First-principles data

Sc4BiTe2S [Pmmm]; PET-OMat-S (machine-learned potential) (remark: doubtful: the cell and its end members may not have kept one structure); mixing energy relative to Sc4BiS3 and Sc4BiTe3 in the Pmmm structure 24.82 meV per atom